Calculated properties

cleavage of the scandium-nitrogen (Sc-N) bond of the ScN model cluster ScCl2(H2O)-NHSc(OH)2(H2O) by H2O2 in water, the O-O bond of H2O2 remaining whole, microsolvated by 3 extra waters, 1 mol/L etchant, metal binds the entering ligand first by LC-ωPBE-D3(BJ)/SMD//B3LYP-D4 (remark: this method missed its lab check; no saddle was found, so a constrained structure stands in for it; includes the metal's uptake of water; the metal may hold too few waters; forms with a further bridge, which can be much lower, were left out) => ΔG(TS3, Sc–N cleavage) vs. separated reactants at 25 °C -39.9 kJ mol⁻¹
aqueous Ga(OH)2(H2O)-AsH2 + H3PO4 reaction (Ga–As cleavage, GaAs cluster model), microsolvated by 6 extra waters, 1 mol/L etchant, metal binds the entering ligand first by r2SCAN-D4/SMD//B3LYP-D4 (remark: this method missed its lab check; in ωB97M-V/SMD it lies below a neighboring minimum, so is no barrier from that side; the vibrations don't confirm a saddle; includes the metal's uptake of water; the metal may hold too few waters) => ΔG(TS3, Ga–As cleavage) vs. separated reactants at 25 °C -7.1 kJ mol⁻¹
wet-etch step in which H3PO4 in water breaks the Ge-O bond of Ge(OH)F2-OSiH3 (cluster model of the oxide formed on SiGe), 3 extra explicit H2O, [etchant] = 1 M, associative pathway by ωB97M-V/SMD//B3LYP-D4 (remark: this method missed its lab check; in ωB97M-V/SMD it lies below a neighboring minimum, so is no barrier from that side) => ΔG(separated reactants → H-transfer TS3) at 25 °C -13.3 kJ mol⁻¹, ΔG‡ of TS4 (H transfer) measured from the separated reactants at 25 °C -0.5 kJ mol⁻¹
the aqueous cleavage of the Ge-Si bond of GeH2F-SiH3 (a cluster model of SiGe) by HF2⁻, 3 further explicit waters, etchant at 1 mol/L, associative path by DLPNO-CCSD(T)/CBS//B3LYP-D4 plus ωB97M-V/SMD solvation (remark: this method missed its lab check; in ωB97M-V/SMD it lies below a neighboring minimum, so is no barrier from that side) => Gibbs energy ΔG at 25 °C of the third TS referenced to the separated reactants (Ge–F bond formation accompanied by 2 hydrogen transfers) 160.9 kJ mol⁻¹
aqueous cleavage of the Si-O bond of Si(OSi(OH)3)F2-OSi(OH)3 (a cluster model of SiO2) by water (helped by H3PO4), 3 extra explicit H2O, [etchant] = 1 M, associative pathway by r2SCAN-D4/SMD//B3LYP-D4 (remark: this method missed its lab check; in ωB97M-V/SMD it lies below a neighboring minimum, so is no barrier from that side) => ΔG(separated reactants → H-transfer TS3) at 25 °C 21.9 kJ mol⁻¹